Calculated properties

RPBE gives Zn-for-Ni substitution at the (110) twin boundary of MnP-structure NiSi (1.47 at/nm² of solute) (remark: not checked against measurements) a segregation energy from the same sort of site in bulk NiSi (negative if bound) (most stable site) of -0.50 eV.